compound	space group	theory	electronic DOS in a window of about ±0.2 eV centered on the Fermi energy [states/eV per atom]	mean Fermi speed [10⁵ m/s]
Cs	Im-3m	DFT-LDA	1.280	5.283